DFT results

When the neutral sulfur vacancy (site 4 of 4) in W3MoS4Te4 (space group Pm) (vs. pure elements, 24 atoms/cell) is calculated with DFT-PBE (remark: doubtful: it includes the strain energy of another functional's geometry), the E_form is 3.18 eV.

When the (0001) facet of Sc2O3 (space group R-3c) (film thickness 7.1 Å) is calculated with DFT-PBEsol, the conduction band minimum below the vacuum level is 3.60 eV.

When the (11-20) surface of AlInN2 (space group R3m) (6.6 Å film) is calculated with DFT-PBEsol, the average nearest-neighbor distance is 1.901 Å, the film thickness measured between the outermost atomic centers is 5.360 Å and the minimum interatomic distance is 1.808 Å.

When Hf3Zr3C5N (space group P31m) is calculated with DFT-PBEsol, the average DOS within approximately ±0.4 eV of the Fermi level is 0.260 states/eV per atom and the enthalpy of mixing ΔH_mix from the P-6m2 end members HfZrN2 and HfZrC2 is 15.71 meV per atom.

We ran DFT-PBEsol on zinc-blende BeS (space group F-43m) and found that its average ε_∞ is 5.393, its zero-frequency electronic refractive index (directional average) is 2.322 and its birefringence Δn (n_e − n_o) is 0.000.

When a neutral palladium-on-cadmium antisite defect in Pd5CdAs (space group P4/mmm) (vs. pure elements, 28 atoms/cell) is calculated with DFT (LDA) (remark: doubtful: it includes the strain energy of another functional's geometry), the E_form is 1.58 eV.

When a sheet of PtS2 (space group P-3m1) (3-layer stack) is calculated with PBE+D3(BJ), the directionally averaged hole effective mass (harmonic mean) is 1.081 m_e.

When Al substituting for Ti in TiO2 (space group P6222) (1 in 9) is calculated with DFT-PBEsol, the cell parameter a is 5.691 Å, the lattice parameter c is 6.244 Å, the doped-site bond distance d_avg, averaged over the 4 nearest neighbours is 1.754 Å and the atomic volume change ΔΩ/Ω_0 is -1.022 %.